DFT results

- Sr2MnZnO2S2 (Cm): r2SCAN+rVV10 maximum spin magnetic moment on a single atom 3.886 μB